Calculated properties

ordered WGe₀.₅Si₁.₅ (#65), neutral hydrogen interstitial, 24-atom cell; GGA-PBE; near-Fermi-level density of states (DOS, window half-width ≈ 0.4 eV) 0.173 states/eV per atom
YS, (001) film, about 11 Å thick, with La for the outermost Y; LDA; vacuum work function 2.3 eV
Ir₂NbO₈W (#65), neutral iridium vacancy, 24-atom cell; GGA-PBEsol; average nearest-neighbor outward relaxation at the defect site 0.174 angstrom; largest displacement magnitude among host-lattice atoms 0.248 angstrom
GeHf₂O₈Ti (#8), neutral hafnium vacancy (site 1 of 2), 36-atom cell; GGA-PBE; average nearest-neighbor outward relaxation at the defect site 0.205 angstrom; largest displacement magnitude among host-lattice atoms 0.671 angstrom
TiV3Al2C2 (P3m1); r²SCAN; near-Fermi-level density of states (DOS, window half-width ≈ 0.2 eV) 0.479 states/eV per atom
S₅TeZn₆ (#156); GGA-PBE; lattice parameter a 3.936 angstrom; c-axis lattice parameter 19.39 angstrom
AlBMo MAB phase, neutral molybdenum vacancy, 30-atom cell; r²SCAN (remark: doubtful: the result may have an error that comes from the set-up or the analysis); average nearest-neighbor outward relaxation at the defect site -0.041 angstrom
beta-silicon nitride(0001) slab, 4.4 Å film; HSE06@PBE; ionization potential (IP) 6.8 eV
HfSiO₄ (hafnium silicate) (#65), (010)-oriented surface, 6.5 Å film; BLYP; ionization potential (IP) 7.1 eV
PbTi₃(0001) slab (#194), 7.1 Å film; GGA-PBEsol; near-Fermi-level density of states (DOS, window half-width ≈ 0.2 eV) 1.996 states/eV per atom
AlBN₂(010) slab (#8), 4.1 Å film; optB88-vdW (remark: doubtful: it includes the strain energy of another functional's geometry); surface energy per unit area 2.2 J m-2
ordered PbZr₀.₅Ti₀.₅O₃ (#107); GGA-PBEsol; formation energy -2.5 eV/atom
cubic Mn3Ga (Fm-3m), (110) surface, 4.0 Å film; SevenNet-0 (machine-learned potential) (remark: not the ground state); surface energy per unit area 1.7 J m-2
CdI2-type platinum diselenide, neutral selenium vacancy, 27-atom cell; LAK; near-Fermi-level density of states (DOS, window half-width ≈ 0.4 eV) 0.268 states/eV per atom
W3MoTe2Se6 (Pm); LDA (remark: doubtful: it includes the strain energy of another functional's geometry); alloy formation enthalpy from the Pm parent compounds W₃MoTe₈ and W₃MoSe₈ -4.810 meV per atom
ordered AlSb₀.₅P₀.₅ (#115); PW91; harmonic average of the effective mass of holes over crystal directions 0.230 m_e; highest Γ-point phonon frequency of the simulation cell 373.9 1/cm; alloy formation enthalpy from the F4̄3m parent compounds AlSb and AlP 73.73 meV per atom